Simulation summary

Within HSE06, SnGe₇C₂ (I-4m2) (+1% isotropic strain within the (100) plane) (remark: doubtful: the cells may differ in a second way, such as a distortion that only some of them made, so their differences needn't come from the stated change) is found to have an E_strained − E_unstrained of 0.691 meV/atom and an average in-plane normal stress (+ tensile, − compressive) of 1.209 GPa.
MoTa₂W₃ (Cmm2) was studied in PET-OMAD-S (machine-learned potential), where its volume per atom equals 16.2 Å3/atom.
Within PBEsol, delafossite InCuO2 (R-3m) is found to have a frequency of the highest optical mode at Γ in the computed cell of 658.8 1/cm.
Within r²SCAN, IrNi₂InB (P4/mmm) is found to have an a of 3.947 Å, a lattice constant c of 4.050 Å, a mass density of 11.45 g cm⁻³, an average nearest-neighbor distance of 2.147 Å and a B–neighbour distance averaged over the 6 closest atoms of 1.991 Å.
Sr₂Ge₄Sb₃As (Cm) (lattice fixed to that of Sr₂Sn₄Sb₃As) was studied in LDA (remark: doubtful: the gap is so narrow that the bands may be crossed or inverted), where its calculated smallest valence-to-conduction band gap at the same k-point equals 0.201 eV.
Within HSEsol, V (P6/mmm) is found to have an electronic density of states near the Fermi level (within about 0.2 eV) of 0.825 states/eV per atom and an avg. Fermi velocity v_F of 4.435 10⁵ m/s.
Ti₂MoCr (Fm-3m) was studied in PBEsol (remark: not the ground state; without LO-TO splitting), where its highest optical phonon frequency at Γ equals 253 1/cm.
Pb₃CdTe₄ (C2/m) was studied in PBEsol (remark: without LO-TO splitting), where its highest optical phonon frequency at Γ equals 111 1/cm.
Sc₂InAlN₄ (R3m) was studied in vdW-DF-cx, where its average electron effective mass equals 0.43 m0.
Ti₂W₃S₄Se₆ (P3m1) was studied in r2SCAN+rVV10 (remark: without LO-TO splitting), where its highest optical phonon frequency at Γ equals 413 1/cm.
TiAgB (Cmcm) (+2.4% (100) biaxial strain, out-of-plane dimension fixed) was studied in MACE-MPA-0 (machine-learned potential) (remark: without LO-TO splitting), where its highest optical phonon frequency at Γ equals 750 1/cm.
Within CHGNet 0.3.0 (machine-learned potential), L12 Ni3Ge (Pm-3m) (-3% biaxial strain in the (111) plane) (remark: without LO-TO splitting) is found to have a highest optical phonon frequency at Γ of 242 1/cm.